First-principles data

SiSeS in P3221 (gap: HSE06) was studied in r2SCAN with the gap of HSE06, with independent particles, where its thickness needed to block 193 nm light to OD 3 equals 90 nm, its film refractive index at 193 nm equals 2.24 and its 193 nm k value of the film equals 1.15.
gamma-silver monoiodide (gap: HSE06) was studied in r2SCAN with the gap of HSE06, with independent particles, where its thickness needed to block 193 nm light to OD 3 equals 83 nm, its film refractive index at 193 nm equals 2.71 and its 193 nm k value of the film equals 1.23.
ScW2B4 in Immm (gap: HSE06) was studied in PBEsol, with independent particles, where its thickness needed to block 193 nm light to OD 3 equals 50 nm, its film refractive index at 193 nm equals 1.81 and its 193 nm k value of the film equals 2.14.
Within r2SCAN, with independent particles, BaOs2As2 in I4/mmm (gap: HSE06) is found to have a thickness needed to block 193 nm light to OD 3 of 59 nm, a film refractive index at 193 nm of 2.09 and a 193 nm k value of the film of 1.77.
Within r2SCAN, with independent particles, Bi4Ta18O13 in P4/mmm (gap: HSE06) is found to have a thickness needed to block 193 nm light to OD 3 of 52 nm, a film refractive index at 193 nm of 1.73 and a 193 nm k value of the film of 2.07.
Within PBEsol, with independent particles, TiPt4Zn2Al in P4/mmm (gap: HSE06) is found to have a thickness needed to block 193 nm light to OD 3 of 58 nm, a film refractive index at 193 nm of 1.51 and a 193 nm k value of the film of 1.89.
Within r2SCAN+rVV10, with independent particles, Al5Se8 in P-4, no. 81 (gap: HSE06) is found to have a thickness needed to block 193 nm light to OD 3 of 51 nm, a film refractive index at 193 nm of 2.32 and a 193 nm k value of the film of 2.02.
BaRe2Os4B2 in I4/mmm, no. 139 (gap: HSE06) was studied in r2SCAN, with independent particles, where its thickness needed to block 193 nm light to OD 3 equals 44 nm, its film refractive index at 193 nm equals 1.51 and its 193 nm k value of the film equals 2.45.
Within r2SCAN, with independent particles, YMgGa in P63/mmc, no. 194 (gap: HSE06) is found to have a thickness needed to block 193 nm light to OD 3 of 60 nm, a film refractive index at 193 nm of 0.77 and a 193 nm k value of the film of 1.91.
LiCuFeSnS4 in I-4, no. 82 (gap: HSE06) was studied in r2SCAN with the gap of HSE06, with independent particles, where its thickness needed to block 193 nm light to OD 3 equals 92 nm, its film refractive index at 193 nm equals 2.38 and its 193 nm k value of the film equals 1.13.
Within PBEsol, with independent particles, PaAuSn in P63/mmc (gap: HSE06) is found to have a thickness needed to block 193 nm light to OD 3 of 48 nm, a film refractive index at 193 nm of 1.21 and a 193 nm k value of the film of 2.28.
Ba2Fe4OS5 in Pmc21 (gap: HSE06) was studied in r2SCAN with the gap of HSE06, with independent particles, where its thickness needed to block 193 nm light to OD 3 equals 88 nm, its film refractive index at 193 nm equals 2.26 and its 193 nm k value of the film equals 1.18.